Calculated properties

According to RPBE//r2SCAN+rVV10, the reaction H2O(g) → O(surface) + H2(g) on initially clean Rh(100) after adsorption of 20.9 O atoms per nm² (1.15 nm² surface cell) (remark: r2SCAN+rVV10 missed its lab check; a rebuilt layer, which a real surface needn't reach; its electronic state is in doubt; r2SCAN+rVV10's magnetism here may be an artefact; this coverage is unstable against its neighbours, or a lower structure was missed) has a mean reaction energy between zero coverage and this coverage of 1.47 eV.
According to r2SCAN+rVV10//rev-vdW-DF2, the reaction CH3NHC* → CH3NC* + H* on W(110) (remark: the same calculation in rev-vdW-DF2 missed its lab check) has an ETS − EIS, with the adsorbed reactant as initial state of 1.14 eV.
According to r2SCAN+rVV10 on rescaled PBEsol geometries, the solute Mo on the (111) surface of Cu [Fm-3m] (unreconstructed, with the A step (close-packed, with a square microfacet), on the vicinal (557) surface with terraces 12.4 Å wide, one Mo per 7.6 Å of step, with Mo in place of a top-layer Cu atom in the terrace's middle) (remark: relaxed with another moment than this method's; a lower electronic state may be missing) has an atomic magnetic moment of molybdenum of 1.9 μB.
According to r2SCAN+rVV10 on rescaled rev-vdW-DF2 geometries, Ga in place of one Ni atom 2.1 Å below the Al/Ni-terminated NiAl(110) surface (remark: the same calculation in rev-vdW-DF2 missed its lab check on pure metals) has a substitution energy of Ga for Ni (Ga referenced to gas-phase GaH3 minus 3/2 H2, Ni to ferromagnetic bulk Ni) of -0.07 eV and a segregation energy E_seg with respect to the same type of site at a depth of 4.2 Å (negative if this site is favoured) of -0.43 eV.